Simulation summary

Compound, Functional, Remark, Transition-state energy relative to the adsorbed reactant [eV]
the reaction cyclo[C(O)CHCHCHCHCHCHCH]* → cyclo[C(O)CCHCHCHCHCHCH]* + H* on Cu(111), rev-vdW-DF2, this method missed its lab check, 1.37